{"formula": "(001)-oriented ferroelectric KNbO3 film (P4mm) sandwiched between short-circuited nickel-terminated NiAl(001) electrodes", "case": "16 cation planes thick, ending in NbO2 below and KO above, CsCl-type NiAl strained to fit the film, abrupt single-domain model, polarized toward the top interface", "xc": "r2SCAN+rVV10", "remark": "not checked against measurements; sensitive to the k-mesh; carriers spilled into the film in r2SCAN+rVV10, so barriers and fields reflect a pinned band edge, not the interface", "electric displacement field at the center of the film [μC cm⁻²]": 35.8}